Calculations on antisite Si on the Ni sublattice in Ni1 Si1 (Pnma) with r2SCAN + dilute-defect thermodynamics with r2SCAN vibrations (remark: not checked against measurements) yield a log₁₀ of the thermal-equilibrium defect concentration per lattice site at 400 °C at exact stoichiometry of -15.3, a log10 of the equilibrium defect concentration per lattice site at 400 °C with 0.2 at.% excess Ni of -26.1 and a log10 of the equilibrium defect concentration per lattice site at 400 °C with 0.2 at.% excess Si of -2.9.

Calculations on the bimolecular oxidative-addition reaction between Ru(CH2CHCHCH2)(CO)2(g) and HI(g) producing RuH(CH2CHCHCH2)I(CO)2(g) with ωB97X-D3(BJ) yield a Ru partial charge in the first reactant (Hirshfeld scheme) of 0.31 e, a second reactant's reacting I–H bond length of 1.61 Å, a Mayer bond order of the reacting I-H bond in the second reactant of 0.99 and a Hirshfeld atomic charge q(I) in the second reactant of -0.06 e.

Calculations on adsorbed cyclo-C(CHCH2)CHCHCHCH on the (110) surface of molybdenum with rev-vdW-DF2 yield a q_ads (Bader) of -1.34 e, a work function change upon adsorption at one adsorbate per 1.12 nm² of -0.75 eV and a highest harmonic vibrational frequency of the adsorbate of 3089 cm-1.

With ωB97X-D3(BJ), we obtain for gaseous InH(NMe3) (name: hydrido(trimethylamine)indium) an In–H distance (center to ligand) of 1.855 Å, an In–N interatomic distance of 2.536 Å and a H–In–N angle of 82 °.

Calculations on the aqueous cleavage of the Ge-Ge bond of Ge(GeH3)3-GeH3 (a cluster model of germanium) by water (3 further explicit waters, in pure water, direct path with no adduct) with LC-ωPBE-D3(BJ)/SMD//B3LYP-D4 (remark: this method missed its lab check; no saddle was found, so a constrained structure stands in for it) yield a Gibbs energy change ΔG at 25 °C on going from the separate reactants to the first transition state (in which Ge–O forms, Ge–Ge breaks and H is transferred) of 199.2 kJ mol⁻¹.

Calculations on an O atom (bonded to 1 In, 1 Ga and 2 Zn; 3.05 Å from the defect) at an O vacancy (charge 0; the missing O was bonded to 1 In, 1 Ga and 1 Zn; nearest metals Ga at 1.7 Å, In at 1.8 Å, Zn at 2.5 Å, Zn at 3.3 Å and Zn at 3.5 Å) in amorphous In-Ga-Zn oxide (In:Ga:Zn = 1:3:6) with HSE06 on r2SCAN geometries (remark: such values missed their lab check; a learned potential made the glass) yield an oxygen-17 quadrupolar coupling C_Q of 4.92 MHz.

Calculations on Cr on Si's site in alpha-Si3N4 (P31c) (on the 6c site with 4 N neighbours at a mean 1.74 Å) with DD-RSH-CAM (remark: a charge may not be stable; a further charge may be stable; the carriers may be the host's own; this method missed its lab check) yield a lowest stable charge state of -4 e.

With HSE06, we obtain for V_O with added F near the a-Al2O3/a-InGaZn4O7 interface (0.2 Å from interface 2 on the amorphous InGaZn4O7 side) (remark: one site in one model; a lower structure may be missing; includes a wider rearrangement of the stack; not checked against measurements) an Eb (positive if bound) vs. interstitial F 7.0 Å into amorphous InGaZn4O7, EF at the valence band maximum of amorphous InGaZn4O7 of -0.67 eV and an Eb(F) referenced to F interstitial 7.0 Å inside a-InGaZn4O7, bound > 0, EF = midgap of a-InGaZn4O7 of 1.80 eV.

Calculations on antipolar Pbca-ZrO2 with 6.25% of the host cations replaced by scandium and 1.56% of the oxygen sites left vacant to compensate (lattice-matched to the polar phase's (001) plane under +3% biaxial strain, own minimum-energy orientation, cation disorder from a single Zr30Sc2O63 SQS) with r2SCAN (remark: not checked against measurements) yield a computed bandgap energy (counting any defect levels) of 3.9 eV.

Calculations on the reaction OH* + imidazole → N2C3H3* + H2O on amorphous SiO2 with a methylated surface, used as a model of SiOCH, having 2.8 Si-CH3 and 1.4 OH per square nanometer (at a gas pressure of 10 Pa, in a 1.45 nm² simulation cell) with transition-state theory on r2SCAN+rVV10 (remark: not checked against measurements; one patch of a glass that a learned potential made; the slab may have a lower form) yield an EA (Arrhenius) for volatile product desorption at 250 °C of 0.40 eV, a log10(A_des / s⁻¹) for the gaseous product at 250 °C of 15.1 and a log10 of the first-order rate constant for desorption of the gaseous product in s⁻¹ at 250 °C of 11.2.

With ωB97M-V without VV10//ωB97X-D3(BJ), we obtain for gaseous YCl2I (name: dichloroiodoyttrium) (remark: not checked against measurements) an orientationally averaged static electronic polarizability of 15.1 Å3.

With r2SCAN, we obtain for interstitial C in β-Ga2O3 (C2/m) (in its lowest form at each charge) (remark: not checked against measurements) a P_min (q = +2, EF at VBM), lowest principal value of the elastic dipole tensor Pij (P > 0 for expansion) of 3.2 eV, a second-largest principal value of the elastic dipole tensor Pij at q = +2 with the Fermi level at the valence band edge (positive sign for expansion) of 12.3 eV and a P1 in the +2 charge state for EF = Ev (elastic dipole principal values ordered P1 ≥ P2 ≥ P3, positive for dilatation of the crystal) of 27.7 eV.

Calculations on the Al atom adsorbed on the Al-terminated (001) surface of AuAl (space group P21/m) (lowest-energy termination of the ideal cut, indices refer to the β = 92° cell) with RPBE + transition-state theory with r2SCAN vibrations (remark: the same calculation in r2SCAN missed its lab check on pure metals' adatoms; its lowest form is Al on Au's site plus Au adatom; this ideal face wouldn't be stable in equilibrium) yield a decimal logarithm of the defect diffusivity in cm²/s for surface migration across [010] at 300 °C of -7.2.

Calculations on 1.3×10²¹ cm⁻³ In-doped SiC (polytype 4H, P63mc, C-site dopant fraction 2.78%) (ordered neutral h-site dopants, 4 Si neighbors, undoped-host lattice (r2SCAN), site sym. 3m, w/o SOC) with r2SCAN (remark: not checked against measurements; another form is close in energy, and other methods may prefer it) yield a dopant-induced shift ΔE of the lowest-lying sublevel of the majority-spin valence-band edge of -0.184 eV, a spectral weight, lowest split VBM level (majority spin) of 80 %, a ΔE on doping, 2nd-lowest split VBM level (majority spin) of 1.878 eV and a majority-spin spectral weight carried by the second-lowest level arising from the splitting of the valence band maximum (VBM) of 11 %.

With HSE06-D3(BJ)//r2SCAN+rVV10, we obtain for a neutral Sb atom on Ge's site in Ge(001)-2x1:Cl (cell cross-section 1.28 nm² parallel to the surface) (remark: r2SCAN+rVV10 missed its lab check; its electronic state is in doubt) an energy change on moving the atom from the ninth to the sixth layer of -0.07 eV and a segregation energy from the ninth atomic layer to the top atomic layer, with that site's Cl gone to the gas as ½ Cl2 (negative if favourable) of 0.04 eV.

Calculations on SiH4 adsorbed on bare Si(111), with adatoms and rest atoms (2×2) (coverage 0.65 per nm², intact) with r2SCAN+rVV10 (remark: this method missed its lab check) yield a binding energy to the surface (negative if bound) of -0.25 eV.

Calculations on a zero-bias junction of FE HfO2(001) (Pca2_1) with O-terminated IrO2(100) on both sides (8 cation planes thick, rutile IrO2 strained to fit the film, abrupt single-domain model, polarization counted from cubic fluorite) with HSE06 band edges on the r2SCAN+rVV10 line-up (remark: this method missed its lab check; the electrode is strained by up to 5.1%; the film became distorted at an interface) yield an electron barrier Φe at the interface with negative bound polarization charge of 4.39 eV, an electron Schottky barrier height with polarization pointing toward the interface of 2.46 eV, a p-type SBH (polarization away from the interface) of 1.72 eV and a hole Schottky barrier height with polarization pointing toward the interface of 3.65 eV.

Calculations on one Pd atom filling a monovacancy 2.2 Å beneath the Ir(111) surface with BEEF-vdW on rescaled rev-vdW-DF2 geometries (remark: the same calculation in rev-vdW-DF2 missed its lab check on pure metals) yield a substitution energy of Pd for Ir relative to bulk Pd and bulk Ir of 0.45 eV and a segregation energy E_seg with respect to the same type of site at a depth of 4.4 Å (negative if this site is favoured) of -0.03 eV.

Calculations on Cl atom elimination from YCl2(SH) upon gas-phase electron capture to leave the YCl(SH)⁻ anion with ωB97M-V//ωB97X-D3(BJ) (remark: not checked against measurements) yield a thermochemical reaction threshold ΔE(0 K) of 3.87 eV.

With LC-ωPBE-D3(BJ)/SMD//B3LYP-D4, we obtain for the aqueous cleavage of the Hf-O bond of Hf(OH)3-OY(OH)2(H2O) (a cluster model of doped or mixed HfO2) by water (hydrolytic cleavage in neat water with 3 additional explicit waters) (remark: this method missed its lab check; includes the metal's uptake of water; the metal may hold too few waters; forms with a further bridge, which can be much lower, were left out) a Gibbs free energy of the reactant complex relative to the separated reactants at 25 °C of -109.2 kJ mol⁻¹, a ΔG‡ (Hf–O cleavage, 25 °C, vs. separated reactants) of -48.3 kJ mol⁻¹ and a G(product complex) − G(separated reactants) at 25 °C of -53.4 kJ mol⁻¹.

With rev-vdW-DF2, we obtain for RhCl(CO)2 on H-precovered Rh(111) (11.9 H/nm²) (1.01 nm² of surface per periodic cell) (remark: this method missed its lab check on clean surfaces) a ΔE_ads (negative for stable adsorption) of -2.78 eV and an adsorption energy penalty vs. the clean surface (positive = weaker binding) of 0.80 eV.

With HSE06, we obtain for Ge on Al's site next to a vacancy of Al in alpha-Al2O3 (R-3c) (charge -1, spin 1/2, about C1 symmetry, nucleus: O with 3 Al at 1.77 to 1.84 Å, 2.7 Å from the atom with the most spin) a Np↑ − Np↓ in the atom's PAW sphere of 0.022 electrons.

With rev-vdW-DF2 on r2SCAN+rVV10 geometries, we obtain for one Kr atom in organosilicate glass (SiCOH) in porous form (methyl:Si = 2:3, cell formula Si27C18O45H54) (remark: not checked against measurements; the glass is a bond-switching model; in some cells what the saddle joins is unconfirmed, or a lower path may be missing, or the top is approximate, as no saddle converged) an activation energy for permeation, from the gas phase to the top of the easiest path through the glass (median of 5 cells) of -0.10 eV and an overall diffusion barrier along the optimal minimum-energy path (MEP) through the glass, referenced to the lowest-energy site (5-cell median) of 0.15 eV.

With r2SCAN-D4//ωB97X-D3(BJ), we obtain for the gas-phase oxidative addition Ir(hfac)(CO) + SiH4 → IrH(SiH3)(hfac)(CO) (hfac: hexafluoroacetylacetonate) (remark: the same calculation in ωB97M-V missed its lab check on transition metals' reaction enthalpies) a 298 K reaction enthalpy of -259.5 kJ mol⁻¹.